First-principles data

Q: What does r²SCAN give for Ag2HgSiSe3Te (Cm) (-1.5% biaxial strain in the (010) plane)?
A: The volume is 27 Å3/atom.

Q: What does MACE-MPA-0 (machine-learned potential) give for Ti2WMoS8 (Imm2) (remark: doubtful: it includes the strain energy of another functional's geometry)?
A: The formation enthalpy is -0.9 eV atom⁻¹.

Task: estimate the vdW-DF-C09 result for Hf2S3Se (Cm) (remark: doubtful: it relaxed to a cell whose proportions differ from the given one's by over 8%).
Answer: volume 22 Å3/atom

Task: estimate the r²SCAN result for Pb2Zn3HgTe6 (C2/m).
Answer: formation enthalpy -0.3 eV atom⁻¹

Task: estimate the GAM result for wurtzite ZnPo.
Answer: calculated band gap 0.0 eV

Task: estimate the PBEsol result for TiPdSi (P-62m).
Answer: aggregate shear-wave velocity VS 3.558 km s⁻¹ and θD^el 484.6 K

Q: What does MVS give for Ca4Bi2O (I4/mmm)?
A: The calculated minimum vertical band gap is 1.893 eV.

Q: What does r²SCAN give for WSnPt2S8 (C2/m)?
A: The calculated density is 6.056 g cm⁻³, the avg. NN distance rNN is 2.421 Å, the lattice parameter along the a axis is 12.21 Å, the cell length b is 7.151 Å, the lattice parameter c is 7.218 Å and the lattice parameter β (conventional cell) is 124.3 degrees.

Task: estimate the MACE-MPA-0 (machine-learned potential) result for Ni3Co4Al (P4/mmm).
Answer: min. optical phonon freq. at Γ (imag. as negative) 141.7 1/cm

Q: What does LAK give for TlInMnSnI6 (R3)?
A: The average electron effective mass is 0.43 m_0.

Task: estimate the PBEsol result for Hf2InSi2 (Immm).
Answer: volume 18 Å3/atom

Q: What does PET-OMAD-S (machine-learned potential) give for ε-Ti2N (P42/mnm) (+2.4% biaxial strain in the (100) plane, other dimensions held)?
A: The strain energy Es is 15.35 meV atom⁻¹ and the direction-averaged in-plane stress σip (positive for tension) is 10.23 GPa.